SiH(CH3)2 adsorbed on Pt(111) by RPBE//rev-vdW-DF2 (remark: the same calculation in rev-vdW-DF2 missed its lab check; some starts fell apart, so it may be short-lived) -> formation energy taking CH4(g), SiH4(g) and H2(g) as reference states 0.00 eV
Cu with native oxide, represented by Cu2O(100) bearing 5.6 bridging OH/nm², compared to SiOCH-like methylated a-SiO2 bearing 2.8 Si-CH3/nm² and 1.4 OH/nm², initial uptake of bis(ethylcyclopentadienyl)ruthenium after the inhibitor acetic acid (100 Pa; a full layer wherever it stays), precursor gas at 10 Pa by transition-state theory on r2SCAN+rVV10 (no better than guessing on published processes) (remark: this method missed its lab check on sticking probabilities; first steps on ideal surfaces, not a film's selectivity; one patch of a glass that a learned potential made; the limits are for a further step that takes 1 s or no time; the slab may have a lower form; this approach missed its lab check on selectivity; uptake on oxidised Cu is rough) -> log₁₀ of uptake rate on oxidized Cu over SiOCH (lower limit, 150 °C) -4.4, log₁₀ of uptake rate on oxidized Cu over SiOCH (lower limit, 250 °C) -7.1, log₁₀ of uptake rate on oxidized Cu over SiOCH (lower limit, 350 °C) -8.7, upper limit of log10 of the uptake rate on oxidized Cu over that on SiOCH at 150 °C 0.4, upper limit of log10 of the uptake rate on oxidized Cu over that on SiOCH at 250 °C -0.6, upper limit of log10 of the uptake rate on oxidized Cu over that on SiOCH at 350 °C -1.1